Computed values

compound & case & method & remark & longitudinal sound speed along c at open circuit [km/s] \\
\hline
wurtzite AlN co-doped with Ca (8.33% of cation sites) and Ti (8.33% of cation sites) & σ = 0, single SQS configuration, Al$_{40}$Ca$_4$Ti$_4$N$_{48}$ & DFT-r2SCAN & - & 9.91 \\
wurtzite AlN with B on 4.17% of the cation sites and Lu on 4.17% of the cation sites & stress-free, one quasi-random Al44B2Lu2N48 cell & r²SCAN+rVV10 & - & 10.32 \\
wurtzite GaN with compensating vacancies on 2.08% of the cation sites and compensating vacancies on 2.08% of the N sites & stress-free, Ga47N47 cell & r²SCAN+rVV10 & not checked against measurements & 7.87 \\
wurtzite-type Al$_{0.75}$Sc$_{0.25}$N with indium substituted on 12.5% of the cation sites & σ = 0, single SQS configuration, Al$_{30}$Sc$_{12}$In$_6$N$_{48}$ & DFT (LDA) & - & 8.26 \\
wurtzite AlN co-doped with Zn (8.33% of cation sites) and Sn (8.33% of cation sites) & σ = 0, single SQS configuration, Al$_{40}$Zn$_4$Sn$_4$N$_{48}$ & r²SCAN+rVV10 & - & 9.80 \\
wurtzite AlN with Lu on 8.33% of the cation sites & (0001) film at -3% biaxial strain, one quasi-random Al44Lu4N48 cell & r²SCAN+rVV10 & not checked against measurements & 9.96 \\
wurtzite-type Al$_{0.75}$Sc$_{0.25}$N with gadolinium substituted on 16.7% of the cation sites & σ = 0, single SQS configuration, Al$_{28}$Sc$_{12}$Gd$_8$N$_{48}$ & DFT-HSE06 & - & 7.39 \\
wurtzite-type GaN with dysprosium substituted on 8.33% of the cation sites & σ = 0, single SQS configuration, Ga$_{44}$Dy$_4$N$_{48}$ & DFT (LDA) & not checked against measurements & 7.28 \\